First-principles data

When CuAu-type NaBi is calculated with AM05, the calculated band gap is 0.00 eV. In the lab, NaBi (P4/mmm) shows a band gap of 0 eV (L1_0, a metal, no gap).
We ran PBE+D3(BJ) on a neutral In vacancy in InGaTe2 in R-3m (28-atom cell) and found that its density of states within about 0.4 eV of the Fermi level is 0.355 states/eV per atom.
When a neutral Se-on-Bi antisite defect (site 1 of 6) in Bi6TeSe5 in P3m1 (36-atom supercell, referenced to the pure elements) is calculated with PBE+D3(BJ), the formation energy is -0.38 eV.
When a (100) film of Ni2Ag3 (thickness of about 8 Å, with substitution of the outermost Ag by Au) is calculated with GGA-PBEsol, the mean distance to the nearest neighbour is 2.551 Å, the height between the outermost atoms is 6.182 Å and the distance from a replaced site to the nearest atom of the rest of the film is 2.538 Å.
We ran LDA on a sheet of Sn3SiS8 and found that its electron affinity is 5.69 eV.
We ran GGA-PBE on a neutral vacant Si site (site 4 of 5) in SiGe in Cm (calculated in a cell of 30 atoms) and found that its mean outward shift of the defect site's first shell of neighbours is -0.551 Å and its largest shift of a host atom is 2.194 Å.
We ran GGA-PBE on GeSi2N4 (0 1 0) in P2_1/m (7.4-Å-thick slab) and found that its calculated smallest direct gap is 1.095 eV.
We ran r²SCAN on Ge4SnSiN8 in R3m and found that its mean electron effective mass is 0.25 electron masses.